Calculated properties

r²SCAN gives Pt2GaBi (P2_1/m, monoclinic) an interband ε2 (3 eV) of 12 and an interband ε2 (5 eV) of 8.8. r²SCAN predicts that Ca2Pd4GaAl3 (P-4m2) has an interband ε2 (0.5 eV) of 100, an interband ε2 (0.75 eV) of 70, an interband ε2 (1 eV) of 42, an interband ε2 (1.25 eV) of 20, an interband ε2 (1.5 eV) of 16 and an interband ε2 (2 eV) of 9.4. r2SCAN+rVV10 predicts that Na3Sr2YbBi3 (Amm2, orthorhombic) has an interband ε2 (0.5 eV) of 2.6, an interband ε2 (0.75 eV) of 2.1, an interband ε2 (1 eV) of 2.3, an interband ε2 (1.25 eV) of 1.7, an interband ε2 (1.5 eV) of 1.9 and an interband ε2 (2 eV) of 4.7. r²SCAN gives LaCu5Au7 (Imm2, orthorhombic) an interband ε2 (0.5 eV) of 116, an interband ε2 (0.75 eV) of 76, an interband ε2 (1 eV) of 56, an interband ε2 (1.25 eV) of 31, an interband ε2 (1.5 eV) of 22 and an interband ε2 (2 eV) of 13. r²SCAN gives Sc5Si6 (Cmmm) an interband ε2 (0.5 eV) of 48, an interband ε2 (0.75 eV) of 36, an interband ε2 (1 eV) of 24, an interband ε2 (1.25 eV) of 21, an interband ε2 (1.5 eV) of 20 and an interband ε2 (2 eV) of 20. r²SCAN gives Ag6Al (C2/m) an interband ε2 (0.5 eV) of 89, an interband ε2 (0.75 eV) of 31, an interband ε2 (1 eV) of 18, an interband ε2 (1.25 eV) of 9.0, an interband ε2 (1.5 eV) of 5.5 and an interband ε2 (2 eV) of 2.6. r²SCAN gives LuIrGe (Pnma, orthorhombic) an interband ε2 (0.5 eV) of 16, an interband ε2 (0.75 eV) of 28, an interband ε2 (1 eV) of 21, an interband ε2 (1.25 eV) of 21, an interband ε2 (1.5 eV) of 18 and an interband ε2 (2 eV) of 14. r²SCAN predicts that Ti4CuZn (P4/mmm, tetragonal) has an interband ε2 (3 eV) of 12 and an interband ε2 (5 eV) of 5.9.